Computed values

the Ni-In compound Ni$_3$In (space group Pm$\bar{3}$m, no. 221) (+1% [110] uniaxial strain) was studied in r2SCAN-L, where its net magnetization equals 0.20 μ_B/atom.
Zn2GaPN4 (space group I-4) was studied in GGA-PBEsol (remark: without LO-TO splitting), where its highest-frequency Γ mode without LO–TO splitting equals 865 cm^-1.
Within HSE06, spinel cadmium indate (space group Fd$\bar{3}$m, no. 227) (+1% strain along [001], no Poisson relaxation) is found to have a computed band gap E$_g$ of 2.48 eV.
Within rVV10, ScNi$_6$P$_4$ (scandium nickel phosphide) (space group P$\bar{6}$m2, no. 187) is found to have a ΔH$_f$ of -0.60 eV atom⁻¹.